DFT results

- 61.5SiO2-19.2B2O3-9Al2O3-10.3SrO glass (mol%): r2SCAN+rVV10 (remark: a learned potential made the glass) ion-clamped dielectric constant 2.31, static permittivity ε_s 4.88
- 61ZnO-39SnO2 glass (mol%): r2SCAN+rVV10 (remark: a learned potential made the glass) ion-clamped dielectric constant 4.29, static permittivity ε_s 14.6
- 81.5SnO2-8.7In2O3-9.8ZnO glass (mol%): r2SCAN+rVV10 (remark: a learned potential made the glass) ion-clamped dielectric constant 4.35, static permittivity ε_s 14.0
- 74Al2O3-26B2O3 glass (mol%): r2SCAN+rVV10 (remark: a learned potential made the glass) ion-clamped dielectric constant 2.71, static permittivity ε_s 7.07